Calculations on GaRh3Y3 (Cmcm) with DFT-r2SCAN yield a plasma frequency of 2.99 eV, a rms Fermi velocity of 3.52 ×10⁵ m/s, a resistivity times mean free path of 21.3 ×10⁻¹⁶ Ω m², a lowest plasma frequency of 2.17 eV, a highest plasma frequency of 4.09 eV and a resistivity times mean free path along best axis of 12.8 ×10⁻¹⁶ Ω m².
With DFT-HSE06, we obtain for dysprosium oxymolybdate (C2/c) (remark: 4f levels left out) a computed band gap of 3.4 eV.
With r2SCAN+rVV10, we obtain for C3H18ClLaNO13P3 (Cc) a field gradient Vzz (N) of -2.51 ×10²¹ V/m², a field gradient's asymmetry (N) of 0.07, a quadrupole coupling size (N) of 1.24 MHz, a highest NQR line (N) of 0.954 MHz, a field gradient Vzz (La) of 5.35 ×10²¹ V/m² and a field gradient's asymmetry (La) of 0.75.
With DFT-r2SCAN, we obtain for AsRh4Sn3Sr2 (P-4m2) a unscreened plasma energy of free electrons of 3.56 eV, a least unscreened plasma energy over polarisations of 2.19 eV, a lowest plasmon of 11.86 eV, a plasmonic quality −ε1/ε2 at 633 nm of 0.47, a sunlight absorbed by an opaque piece of 40 % and a daylight through a 10 nm film of 39 %.